{"compound": "bilayer of a-HfO₂ on top of a-In₂O₃", "system": "In atom (bonded to 5 O at 2.09 to 2.19 Å; 2.6 Å from the defect's centre; 2.4 Å into the amorphous In2O3 from the interface) at an O vacancy with added 2 H (charge +4; 2.1 Å into the amorphous In2O3 from the interface) in a stack", "method": "HSE06", "remark": "one small model of the interface; the passivant doesn't stay bonded at the defect", "IAO atomic charge of indium in the electronic ground state [e]": 1.19}
{"compound": "amorphous In-Ga-Zn oxide (In:Ga:Zn = 5:1:3)", "system": "Ga atom (neighbours O at 1.90, 1.92, 1.96 and 1.99 Å; H at 1.74 Å; nearest metal In at 3.07 Å; 1.74 Å from the defect) at an O vacancy holding one H (charge +1; as H on metal; the missing O was bonded to 3 In and 1 Ga; nearest metals Ga at 1.8 Å, In at 2.2 Å, In at 2.3 Å, In at 2.3 Å and In at 3.4 Å)", "method": "LAK ΔSCF on r2SCAN geometries", "remark": "not checked against measurements; a learned potential made the glass; without the cell's charged background, about 0.2 eV higher per unit of positive charge", "Ga 2p core-level shift (CLS) from the mean Ga binding energy in the pristine film [eV]": 0.21}
{"compound": "W", "space_group": "Im-3m", "system": "free-standing 0.47 nm diameter [111] nanowire, 3 atoms per repeat, 300 K, current along the wire", "method": "PBEsol + non-self-consistent spin-orbit coupling on rescaled r2SCAN geometries", "remark": "not checked against measurements; functionals differ widely on its moments", "ballistic conductance at E − EF = -0.2 eV [G₀]": 5.03, "ballistic conductance at E − EF = -0.1 eV [G₀]": 6.00, "ballistic conductance at E − EF = +0.1 eV [G₀]": 6.84, "ballistic conductance at E − EF = +0.2 eV [G₀]": 5.54}
{"compound": "the aqueous equilibrium [Bi(H2O)8]³⁺ + C2H3O2⁻ ⇌ [Bi(C2H3O2)(H2O)6]²⁺ + 2 H2O", "system": "ligand, in any protonation state: acetate", "method": "ωB97M-V/SMD//B3LYP-D4 with 12 explicit outer waters plus a DLPNO-CCSD(T) correction found without them", "remark": "the same calculation in ωB97M-V/SMD missed its lab check; the method's mean absolute error on like measurements is 2.3 log units; a structure keeps a stray imaginary mode", "decadic logarithm of the complexation constant at 25 °C": 6.6}
{"compound": "Si–H bond-breaking reaction of the model silicon cluster SiH(SiH₃)₂-H with OH⁻ in water", "system": "2 additional explicit water molecules, 1 M etchant, associative mechanism", "method": "ωB97M-V/C-PCM//B3LYP-D4", "remark": "this method missed its lab check; in ωB97M-V/SMD it lies below a neighboring minimum, so is no barrier from that side", "free energy of the H-transfer transition state TS3 relative to the isolated reactants at 25 °C [kJ/mol]": 42.3}
{"compound": "amorphous mixed oxide of indium, gallium and zinc in the atomic proportions 3:2:1", "system": "H atom (of a hydroxyl; nearest O at 0.972 and 2.04 Å; its O has Ga at 1.88 Å (which has 5 O), In at 2.42 Å (5 O)) at interstitial H (charge -1; as a hydroxyl; nearest metals Ga at 2.4 Å, In at 2.8 Å, In at 2.9 Å, In at 3.1 Å and Ga at 3.1 Å)", "method": "HSE06 on r2SCAN geometries", "remark": "such values missed their lab check, which had only other elements; a learned potential made the glass; metals trap two of the electrons, and in HSE06 such forms are almost never as stable as charge +1; includes a lasting rearrangement of the glass", "nuclear quadrupole coupling constant C_Q of ²H [MHz]": 0.278, "quadrupolar asymmetry parameter ηQ": 0.04}
{"compound": "cubic Laves phase LaNi₂", "system": "after r2SCAN structural relaxation", "method": "r2SCAN + spin-orbit coupling", "ρ₀λ figure of merit in the constant-mean-free-path approximation [×10⁻¹⁶ Ω m²]": 15.9}
{"compound": "AlH₃ adsorbed on RhAl(110) exposing both Al and Rh atoms", "method": "detailed balance with unit sticking on optB88-vdW//rev-vdW-DF2", "remark": "the same calculation in rev-vdW-DF2 missed its lab check on binding energies", "log10(kd/s⁻¹) for desorption at 200 °C": -16.0, "log10(kd/s⁻¹) for desorption at 300 °C": -10.5, "log10(kd/s⁻¹) for desorption at 400 °C": -6.7}
{"compound": "amorphous Si3N4 with 4.3 F and 4.3 NH per nm²", "system": "reaction N-H* + Ru(tmm)(CO)3 → N-Ru(CO)3(tmm·H)* (Ru(tmm)(CO)3 = tricarbonyl(trimethylenemethane)ruthenium), 1.16 nm² cell, gas at 10 Pa", "method": "transition-state theory on optB88-vdW//r2SCAN+rVV10", "remark": "r2SCAN+rVV10 missed its lab check on sticking probabilities; its edge-sharing tetrahedra may be unusually reactive; one patch of a glass that a learned potential made; the product can fall back, so it assumes a further step that takes 1 s; the saddle may be that of another motion; the slab has a lower form", "log10 of the site-normalised net rate (s⁻¹) at 150 °C, parallel reactions not considered": -8.5, "log10 of the site-normalised net rate (s⁻¹) at 250 °C, parallel reactions not considered": -9.2, "log10 of the site-normalised net rate (s⁻¹) at 350 °C, parallel reactions not considered": -9.9, "log10 of the site-normalised net rate (s⁻¹) at 450 °C, parallel reactions not considered": -10.4}
{"compound": "polar orthorhombic (Pca21) ZrO2 with Er on 6.25% of the cation sites and compensating vacancies on 1.56% of the O sites", "system": "(111) film at -2% biaxial strain, one quasi-random Zr30Er2O63 cell, single domain, axis 1 the long one and 3 along the polarization as counted from fluorite", "method": "LDA", "remark": "not checked against measurements", "e33 [C/m2]": -2.32, "e31 [C/m2]": -0.31, "e32 [C/m2]": -1.93, "e15 [C/m2]": 0.01, "e24 [C/m2]": 0.86}
{"compound": "GeAsSe", "space_group": "Pnna, orthorhombic", "system": "Al in an interstitial position (Alᵢ)", "method": "r2SCAN+rVV10", "remark": "this charge state isn't settled", "d_min(Al–Se), q = +3 [angstrom]": 2.42, "d_min(Al–Se), q = +1 [angstrom]": 2.47, "d_min(Al–Se), q = -1 [angstrom]": 2.42, "d_min(Al–Se), q = -3 [angstrom]": 2.44}
{"compound": "clean GaAs(001)-c(4×4)α", "system": "reaction Ga(CH3)3(g) → Ga(CH3)2* + CH3* (dissociative adsorption; Ga(CH3)2 goes to the As atom and CH3 to the Ga atom) at the two atoms of one dimer (bare Ga and bare As), the dimer is the middle one of its block, 1.28 nm² cell", "method": "r2SCAN+rVV10", "remark": "not checked against measurements", "adsorption energy prior to reaction, negative for binding [eV]": -0.55, "ΔE_rxn from the separated reactants to the product [eV]": -1.38}
{"compound": "densified amorphous SiO2", "system": "one He atom, at one cell's bottleneck, in a ring of 10 Si and 10 O atoms, centred 1.9 Å from the nearest atom of the undisturbed glass, closest contact He to O 2.16 Å, at the transition state", "method": "r2SCAN+rVV10", "remark": "the glass is a bond-switching model", "highest harmonic frequency of the guest (host atoms fixed) [cm⁻¹]": 600, "harmonic wavenumber ν̃ of the 2nd highest guest mode in a rigid glass matrix [cm⁻¹]": 270}
{"compound": "ZnS", "space_group": "F-43m, cubic", "system": "(110) antiphase domain boundary with a lateral shift, with a lateral rigid-body shift off the ideal structure, periodically repeated every 31 Å", "method": "HSE06 on r2SCAN geometries", "remark": "not checked against measurements; a shift away from the gap comes only from the repetition", "calculated band-gap shrinkage [eV]": 0.084, "VBM shift relative to the perfect crystal [eV]": 0.109, "E_CBM − E_CBM(perfect crystal) [eV]": 0.024}
{"compound": "one Mo atom on a suspended graphene membrane with two adjacent carbon atoms missing", "method": "r2SCAN+rVV10", "remark": "not checked against measurements; leaving the opening costs more", "through-sheet diffusion barrier from where the atom lands [eV]": 1.75}
{"compound": "[YF₃(H₂O)₄](aq)", "system": "capped octahedral, singlet", "method": "ωB97M-V/SMD//B3LYP-D4 with no outer waters", "IAO charge on Y [e]": 1.45, "average intrinsic atomic orbital (IAO) charge per F ligand [e]": -0.68, "⟨q_IAO⟩ of the H₂O ligands [e]": 0.14, "most positive IAO partial charge among the hydrogen atoms [e]": 0.428}
{"compound": "Si₂H₆ on Si(110) whose top Si atoms each carry one H", "system": "adsorbed as the whole molecule, 0.80 per square nanometre", "method": "r2SCAN+rVV10", "minimum nonbonded Si(ads)···H(surf) distance [angstrom]": 3.05, "largest-magnitude change in Si-Si bond length on adsorption (signed) [angstrom]": 0.004, "largest change in Si-H bond length on adsorption [angstrom]": -0.001}
{"compound": "baddeleyite-type HfO₂", "system": "S-for-O substitution neighboring an O monovacancy (S_O–V_O), charge +2, on the O site with 3 Hf at 2.04 to 2.14 Å, atom: Hf with 5 O at 2.02 to 2.17 Å and 1 S at 2.43 Å, 2.3 Å from the defect", "method": "r2SCAN ΔSCF", "remark": "such values missed their lab check, which had only other elements; the frozen core may make Hf's shifts 10 to 20% too large", "change in hafnium 4f binding energy from its perfect-crystal value [eV]": 0.38, "initial-state Hf 4f binding-energy shift with respect to the pristine crystal [eV]": 0.52, "final-state contribution to the Hf 4f core-level shift relative to the perfect crystal [eV]": -0.14}
{"compound": "bare ruthenium(0001)", "system": "reaction Ru(dmbd)(CO)3 → C9H9O3Ru* + H* (by C-H scission; Ru(dmbd)(CO)3 = tricarbonyl(2,3-dimethylbutadiene)ruthenium), surface cell area 1.01 nm²", "method": "r2SCAN+rVV10", "Bader charge of the reacting C atom at the transition state [e]": -0.37, "Bader charge of the reacting H atom at the transition state [e]": -0.04}
{"compound": "gas-phase reaction TiCl4(NH2Me) → TiCl4 + MeNH2", "method": "a collision-limit estimate on r2SCAN-D4//PBE0-D3(BJ)", "remark": "not checked against measurements", "log10(k∞,max/s⁻¹) at 200 °C": 9.4, "log10(k∞,max/s⁻¹) at 300 °C": 10.9, "log10(k∞,max/s⁻¹) at 400 °C": 11.9}
{"compound": "gas-phase ion-pair formation e⁻ + WO2Et2 → WO2Et⁻ (rearranged) + C2H5⁺ + e⁻", "method": "PBE0-D3(BJ)//ωB97X-D3(BJ)", "remark": "not checked against measurements", "thermodynamic threshold (T = 0 K) [eV]": 8.37}
{"compound": "the reaction Hf(N(CH3)2)2(NH)* → Hf(N(CH3)2)2* + NH* on Hf/N-terminated HfN(100)", "method": "rev-vdW-DF2", "remark": "this method puts whole depositions too far uphill; the program warned about an electronic state", "ΔE_rxn (species adsorbed separately) [eV]": 1.54}
{"compound": "the gas-phase dissociative ionization e⁻ + ScCl2 → ScCl⁺ + Cl + 2 e⁻", "method": "ωB97M-V//ωB97X-D3(BJ)", "remark": "not checked against measurements", "thermodynamic threshold (T = 0 K) [eV]": 11.44}
{"compound": "gas-phase reaction InMe2(OMe) → InHMe2 + HCHO", "method": "ωB97M-V//PBE0-D3(BJ)", "remark": "not checked against measurements; the saddle lies below the separated products", "ΔH^‡(298 K), single step [kJ/mol]": 122.7, "GTS − G_reactants at 298 K and 1 bar, single step [kJ/mol]": 126, "GTS − G_reactants at 500 K and 1 bar, single step [kJ/mol]": 128, "GTS − G_reactants at 700 K and 1 bar, single step [kJ/mol]": 129}